At the r2SCAN+rVV10 level, the reaction Ru(tmm)(CO)3 → Ru(tmm)(CO)2* + CO (Ru(tmm)(CO)3 = tricarbonyl(trimethylenemethane)ruthenium) at a full inhibitor layer of hexafluoroacetylacetone (enol) (bound by Hhfac + NH2* → C5HO2F6* + NH3; 1.7 per nm²), less one molecule per cell, on amorphous Si3N4 with 4.3 NH2 and 4.3 NH per nm² (1.16 nm² cell) (remark: an unconfirmed saddle; one patch of a glass that a learned potential made; the slab has a lower form) shows a Bader charge on the reacting N atom in the transition state of -1.57 e, a Bader charge on the reacting Ru atom in the transition state of 0.86 e and a Bader charge on the reacting C atom in the transition state of 1.10 e.